Simulation summary

NaAlP2S6 (Fdd2), neutral S vacancy (site 2 of 3), 40-atom cell, from the pure elements / GGA-PBEsol / formation energy: 1.5 eV
Pd5Se4 (P21/c) / GAM / density of states N(E) averaged over approximately E<sub>F</sub> ± 0.4 eV: 0.483 states/eV per atom
Na<sub>3</sub>CrH<sub>6</sub> (No. 148), zinc replacing chromium (Zn<sub>Cr</sub>), sublattice concentration 1/7 / r²SCAN / ΔE<sub>sub</sub>: 2.9 eV
Ti<sub>5</sub>WZn<sub>2</sub> (100) surface (No. 139), thickness t = 4.5 Å / GGA-PBEsol / surface energy σ: 2.1 J m-2
TeSe (P212121), (001) surface, 5.6 Å film / HSE / computed E<sub>g</sub>^dir: 1.568 eV [measured: bulk Se0.5Te0.5 (alloy, P3121): optical gap = 0.75 eV (approximate, nominal composition, optical absorption)]
TiSi4C5 (Cm), B substituting for Si (site 4 of 4), 1 in 12 / LDA / computed maximum gap around the Fermi energy: 1.291 eV / computed occupied-unoccupied gap: 0.000 eV
MgCoGa<sub>2</sub>, (010) thin film, thickness ≈ 7 Å, indices referred to the ordered cell / LDA / density of states N(E) averaged over approximately E<sub>F</sub> ± 0.2 eV: 0.640 states/eV per atom
Ag<sub>2</sub>ZnI<sub>4</sub> (No. 31), bismuth replacing zinc (Bi<sub>Zn</sub>), sublattice concentration 1/4 / MS-PBEl (remark: doubtful: it includes the strain energy of another functional's geometry) / ΔE<sub>sub</sub>: 1.9 eV
Ni<sub>5</sub>AuCu<sub>2</sub>In<sub>4</sub> (No. 156), cobalt replacing copper (Co<sub>Cu</sub>) (next to 3 Au, 5 In and 6 Ni), sublattice concentration 1/6 / GGA-PBEsol / density of states N(E) averaged over approximately E<sub>F</sub> ± 0.4 eV: 0.598 states/eV per atom / spin polarisation in the vicinity of the Fermi level: -13.51 % / largest local spin magnetic moment μ<sub>spin</sub>: 1.344 Bohr magnetons
Ni<sub>2</sub>AuZn (No. 123), neutral antisite gold on the zinc sublattice (Au<sub>Zn</sub>), calculated in a cell of 32 atoms / r²SCAN / average outward displacement of the defect's nearest neighbors: 0.053 Å / maximum atomic displacement in the host lattice: 0.068 Å
InAl<sub>2</sub>As<sub>3</sub> (010) surface (No. 9), thickness t = 6.2 Å / GGA-PBEsol / computed E<sub>g</sub>^dir: 0.559 eV
ZrTiO4 (I41md) / LDA (remark: doubtful: it includes the strain energy of another functional's geometry) / formation enthalpy: -3.5 eV per atom [measured: ZrTiO4 (Pbcn): formation enthalpy = -2024.1 kJ/mol, or -3.4964 eV/atom (298 K)]
Mg2CdSe2Te (Cmc21) / GGA-PBEsol / computed E<sub>g</sub>^dir: 1.781 eV
Mg4YAu5 (P4/mmm) / LDA / density of states N(E) averaged over approximately E<sub>F</sub> ± 0.4 eV: 0.385 states/eV per atom
Ra<sub>2</sub>AuO<sub>3</sub> (001) surface (No. 71), thickness t = 13.4 Å / HSE / E<sub>vac</sub> − E<sub>F</sub>: 1.3 eV
Ti<sub>2</sub>NbIn (001) surface (No. 63), thickness t = 7.1 Å / HSE / computed band-gap energy: 0.0 eV
TiFe<sub>2</sub>Rh, (110) thin film, approximately 8 Å thick, with Co on the outermost Fe sites / r²SCAN (remark: doubtful) / E<sub>vac</sub> − E<sub>F</sub>: 4.4 eV
SrMgAgAuZn (C2) / GGA-PBEsol / density of states N(E) averaged over approximately E<sub>F</sub> ± 0.4 eV: 0.472 states/eV per atom / mixing energy relative to SrMgAg<sub>2</sub>Zn and SrMgAu<sub>2</sub>Zn in the Imm2 structure: -24.82 meV atom⁻¹
LaNiO<sub>6</sub>I (No. 149) / r²SCAN / conduction-band effective mass: 0.84 m_0
MgLaCu<sub>2</sub>Si<sub>2</sub> (No. 12), platinum replacing copper (Pt<sub>Cu</sub>), sublattice concentration 1/8 / HSEsol / density of states N(E) averaged over approximately E<sub>F</sub> ± 0.4 eV: 0.299 states/eV per atom
ordered Mg<sub>0.5</sub>Zn<sub>2.5</sub>Hf<sub>2</sub> (110) surface (No. 123), thickness t = 6.9 Å / HSE / E<sub>vac</sub> − E<sub>F</sub>: 4.2 eV
AuSnBi<sub>2</sub> (No. 129) / WC / density of states N(E) averaged over approximately E<sub>F</sub> ± 0.4 eV: 0.559 states/eV per atom
ordered W<sub>0.25</sub>Mo<sub>0.75</sub>S<sub>0.75</sub>Se<sub>1.25</sub> (No. 1), neutral vacant selenium site (Va<sub>Se</sub>) (site 1 of 5), 24-atom simulation cell, with respect to the elemental phases / LDA (remark: doubtful: it includes the strain energy of another functional's geometry) / formation energy: 3.0 eV
SrMg<sub>2</sub>Ti<sub>2</sub>O<sub>7</sub> (No. 44), neutral vacant oxygen site (Va<sub>O</sub>) (next to 1 Mg and 2 Ti), 24-atom simulation cell, with respect to the elemental phases / GGA-PBEsol / formation energy: 5.6 eV